Compound; Space group; Case; Method; Remark; Result
non-crystalline In-Ga oxide of metal composition In:Ga = 1:2; -; "Ga atom (bonded to 5 O; to 6 O without the defect; 3.94 Å from the defect) at an O vacancy (charge +2; the missing O was bonded to 1 In and 2 Ga; nearest metals Ga at 2.1 Å, Ga at 2.2 Å, In at 2.9 Å, In at 3.3 Å and Ga at 3.4 Å)"; LAK on r²SCAN geometries; "such values missed their lab check; a learned potential made the glass"; quadrupole coupling C_Q of ⁷¹Ga -18.3 MHz
N adatom on Nb(100); -; -; transition-state theory on RPBE with r²SCAN+rVV10's prefactor; the same calculation in r2SCAN+rVV10 missed its lab check on barriers; "rate per path of hopping in the easiest direction (25 °C) 3.2e-14 s⁻¹; rate per path of hopping in the easiest direction (100 °C) 7e-09 s⁻¹; rate per path of hopping in the easiest direction (250 °C) 0.0085 s⁻¹; rate per path of hopping in the easiest direction (400 °C) 20 s⁻¹"
zinc blende GaN with Zn on 6.25% of the cation sites and W on 2.08% of the cation sites; -; stress-free, one quasi-random Ga44Zn3WN48 cell; HSE06 on r²SCAN+rVV10 geometries; this method missed its lab check; theoretical band gap (counting any defect levels) 2.8 eV
ZrO2 (amorphous); -; reaction Zr-O + HBr → Zr-Br + H-O of one molecule with one Zr-O bond, initial state with the molecule next to one typical site: 2.18 Å bond, target Zr with 7 O neighbors, leaving O with 3 Zr neighbors, angles to the bond 102° and 103°; r²SCAN+rVV10; "a learned potential made the glass; other bonds change too"; "distance from the attacked Zr to the leaving O 2.11 Å; distance from the attacked Zr to the molecule's Br 3.02 Å; distance from the molecule's Br to the transferred H 1.46 Å; distance from the leaving O to the transferred H 2.43 Å"
cubic Sc2O3; Ia-3; vacancy of Sc next to interstitial H, charge -2, C1 symmetry, local vibrational mode: the 2nd highest of 3, a bend or wag of H across its bond to O; RPBE at r²SCAN's lattice; -; harmonic wavenumber 944 cm-1
F-terminated monoclinic HfO2(001) (7.6 bridging F/nm²); -; Cl atom (bonded to Al) of intact adsorbed AlCl3, surface coverage 0.95 nm⁻²; HSE06 ΔSCF on r²SCAN+rVV10 geometries; "not checked against measurements; one of several forms of this termination; the surface is metastable, as it has a lower form"; core-level Cl 2p3/2 binding-energy shift (relative to Cl bonded to Al in gaseous AlCl3) -1.97 eV
hydroxylated anatase TiO2(001), with 4.7 terminal OH per nm²; -; "Si atom (bonded to 3 H and N; one of 2 alike) of intact adsorbed trisilylamine, coverage 0.78 per nm²"; r²SCAN ΔSCF on r²SCAN+rVV10 geometries; "not checked against measurements; the real surface's full reconstruction is left out"; "core-level Si 2p3/2 binding-energy shift (relative to Si bonded to 3 H and N in gaseous SiH3(NSi2H6)) -0.70 eV; initial-state part of the Si 2p3/2 shift (relative to Si bonded to 3 H and N in gaseous SiH3(NSi2H6)) 0.64 eV; final-state (screening) part of the Si 2p3/2 shift (relative to Si bonded to 3 H and N in gaseous SiH3(NSi2H6)) -1.34 eV"
non-crystalline In-Zn oxide of metal composition In:Zn = 2:1; -; "O atom (neighbours Zn at 2.03 Å (which has 4 O), Zn at 2.08 Å (4 O), In at 2.09 Å (5 O), In at 2.17 Å (5 O); 3.36 Å from the defect) at an O vacancy (charge +2; the missing O was bonded to 3 In; nearest metals In at 2.0 Å, In at 2.3 Å, Zn at 3.3 Å, In at 3.3 Å and In at 3.6 Å)"; DFT-r2SCAN; "such values missed their lab check; a learned potential made the glass; the structure isn't a minimum in HSE06; includes a lasting rearrangement of the glass"; "quadrupole coupling C_Q of ¹⁷O -2.63 MHz; field-gradient asymmetry η 0.61"
non-crystalline Ga-Zn oxide of metal composition Ga:Zn = 2:1; -; "Ga atom (with a share of the trapped electrons; neighbours O at 1.89, 1.95 and 1.98 Å; nearest metal Ga at 2.64 Å; 1.38 Å from the defect) at an O vacancy (charge 0; the missing O was bonded to 3 Ga; nearest metals Ga at 1.4 Å, Ga at 1.5 Å, Ga at 2.8 Å, Ga at 3.4 Å and Ga at 3.6 Å)"; DFT-r2SCAN; "a learned potential made the glass; includes a lasting rearrangement of the glass"; gain of s electrons in the atom's sphere (relative to the same atom without the defect) 0.11
bare Mo(110); -; "loss peak (mostly the symmetric stretch of H bonded to Mo and Si; the higher in wavenumber of 2 such) in the infrared difference spectrum (after less before, reacting groups only, field normal to the surface, 20 cm-1 line width) of the step SiH2Cl* → SiH2* + Cl* (earlier: SiH2Cl2 dissociates at its bond to Cl), 1.1 nm² cell"; r²SCAN+rVV10; "such values missed their lab check in r2SCAN+rVV10; the product may have lower forms"; harmonic wavenumber 1544 cm-1
H-terminated Si(110) (apart from the reaction site); -; band of the bend of SiH bonded to three Si (4 modes per cell) beside the reacting site before the step Ge2H6(g) → GeH3* + GeH3* (at two bonded surface atoms (bare Ge and bare Ge)), A_cell = 1.3 nm²; DFT-PBEsol; "not checked against measurements; rough, from few k-points"; infrared intensity (per cell, summed over both in-plane directions) 1100 km/mol
the aqueous reaction HF + Si(OH)3(OSiF(OH)2) → SiF(OH)3 + SiF(OH)3; -; undissociated molecules at 1 mol/L in pure water, no explicit solvent; LC-ωPBE-D3(BJ)/SMD//B3LYP-D4; "checked against only a few measurements; the continuum hydrates HF too weakly"; Gibbs energy of reaction at 25 °C -29.4 kJ/mol
reaction NiCl2* + H* → NiCl* + HCl* on Ni-terminated δ-Ni2Si(100) (axes b < a < c) precovered with 11.5 H per nm²; -; lateral cell area: 1.05 nm²; rev-vdW-DF2; "this method puts whole depositions too far uphill; an adsorbed state may be short-lived"; reaction energy (each species adsorbed separately) -0.26 eV
Ta4N5; #87; neutral Va_Ta, Ta chemical potential set to that of the pure element; RPBE on rescaled r²SCAN geometries; not checked against measurements; formation energy 1.9 eV
reaction of [Ce(H2O)8]³⁺ with C5H8NO2⁻ in water to give [Ce(C5H8NO2)(H2O)7]²⁺ and H2O; -; ligand, in any protonation state: L-prolinate; ωB97M-V/SMD//B3LYP-D4 with no outer waters; "this method missed its lab check; the method's mean absolute error on like measurements is 9.3 log units"; "log10 of the binding constant at 25 °C 8.0; standard Gibbs energy of reaction at 25 °C -45.6 kJ/mol"
hydroxylated wurtzite ZnO(0001), with 5.6 bridging OH per nm²; -; band of the bend of OH bonded to Zn (one mode per cell) at the reacting site after the step O-H* + HfCl4 → O-HfCl3* + HCl, 1.1 nm² cell; r²SCAN+rVV10; "not checked against measurements; the slab has an unscreened polarization field; the product may have lower forms"; infrared intensity (per cell, field normal to the surface) 7.0 km/mol
non-crystalline In-Ga oxide of metal composition In:Ga = 1:5; -; "Ga atom (bonded to 5 O; 2.19 Å from the defect) at an O vacancy holding one H (charge -1; as H on metal; the missing O was bonded to 3 Ga; nearest metals Ga at 1.7 Å, Ga at 1.8 Å, Ga at 2.2 Å, In at 3.2 Å and Ga at 3.4 Å)"; HSE06 on r²SCAN geometries; "such values missed their lab check; a learned potential made the glass; metals trap two of the electrons, and in HSE06 such forms are almost never as stable as charge +1; the sign means little, as η is near 1"; quadrupole coupling C_Q of ⁷¹Ga -10.6 MHz
α-Ga2O3; R-3c; Mg on Ga's site, charge +1, no free-carrier scattering, 1e20 defects/cm³, averaged over directions; PBEsol (partly with r²SCAN force constants) + T-matrix and Boltzmann transport; "the same calculation in r2SCAN missed its lab check on dopants that give free carriers; the defect's scattering is probably a little low"; "reduction of the lattice thermal conductivity at 300 K 14 %; added thermal resistivity at 300 K 11 m K/kW"
Os; #194; C–vacancy complex, carbon with 5 Os in its first coordination shell; RPBE on rescaled r²SCAN geometries; not checked against measurements; "binding energy of interstitial C to the vacancy (positive if they attract, without zero-point energy) 1.70 eV; binding energy of interstitial C to the vacancy (positive if they attract, with zero-point energy from r2SCAN) 1.71 eV"
BiSbTe3; #10; Cu_Bi, ordered phase of the alloy; r²SCAN+rVV10; -; "distance from the Cu atom to its nearest neighbour, Te (charge -2) 2.52 Å; displacement of the Cu atom from the lattice site (charge -2) 1.13 Å"
adsorbate-free MgO(100); -; gain peak (mostly the antisymmetric C-H stretch of CH3 bonded to Si) in the infrared difference spectrum (after less before, reacting groups only, field normal to the surface, 20 cm-1 line width) of the step SiMe3(NMe2) → SiMe3* + NMe2*, A_cell = 1.4 nm²; r²SCAN+rVV10; "not checked against measurements; the product may have lower forms"; infrared intensity gained (per cell, as that of one line of the same height) 4.2 km/mol
RhSi; #62; yttrium diffusing by the vacancy mechanism, replacing rhodium, paired with a rhodium vacancy, b the shortest and c the longest axis; DFT-r2SCAN; "not checked against measurements; may not be converged with the cell's size; the host rearranges differently round the pair and the lone vacancy"; solute-vacancy binding energy (positive if they attract) 1.61 eV
clean α-quartz SiO2(0001) terminated with Si–O–Si bridges; -; reaction ZrCp(NMe2)3 → Zr(C5H5)(NMe2)2* + NMe2* (dissociative adsorption), lateral cell size 1.44 nm²; rev-vdW-DF2//r²SCAN+rVV10; "not checked against measurements; another bond may react more easily; may be largely strain"; reaction energy (from the separated reactants to the product) 2.16 eV
P42/nmc tetragonal HfO2 containing 6.25% tin on the metal sites; -; film constrained in plane to the (001) net of the polar phase, biaxially strained by 0%, own lowest-energy orientation, alloy modeled by one Hf30Sn2O64 SQS; DFT-PBEsol; "the same calculation in r2SCAN+rVV10 missed its lab check; the tetragonal cell is distorted, and is tetragonal only on average"; energy relative to the polar Pca21 film 66.1 meV per formula unit